{"compound": "cuprite copper(I) oxide", "system": "Re incorporated on the Cu sublattice, 1/16 substitution", "method": "DD-RSH-CAM", "calculated widest DOS gap near the Fermi level EF [eV]": 1.589, "calculated HOMO-LUMO energy gap ΔEHL [eV]": 1.589, "lab value": "undoped Cu2O (Pn-3m): band gap 2.1 eV (direct)"}
{"compound": "K2BeO2", "space_group": "P21/c", "system": "N substituting for O (next to 1 Be), 1 in 16", "method": "DD-RSH-CAM", "remark": "doubtful", "calculated widest DOS gap near the Fermi level EF [eV]": 5.521}
{"compound": "AgCuIn2Se2Te2", "space_group": "C2", "method": "HSE", "calculated widest DOS gap near the Fermi level EF [eV]": 0.843, "calculated HOMO-LUMO energy gap ΔEHL [eV]": 0.843}
{"compound": "ordered Hg0.25Zn0.75Se", "space_group": "Pmn21, #31", "system": "Cd incorporated on the Zn sublattice (site 2 of 2), 16.7% Cd doping", "method": "HSE", "calculated widest DOS gap near the Fermi level EF [eV]": 1.501, "calculated HOMO-LUMO energy gap ΔEHL [eV]": 1.501}